Simulation summary

crystal & symmetry & case & functional & remark & work function [eV] \\
\hline
Zr2NiZn3 & - & slab model of the (10-10) surface, around 9 Å in thickness, indices relative to the ordered structure's axes, outermost Zn exchanged for Ag & r²SCAN & doubtful & 3.74 \\
WRuNiSi3(11-20) surface & R3m, #160 & 7.8 Å thick film & r²SCAN+rVV10 & - & 4.86 \\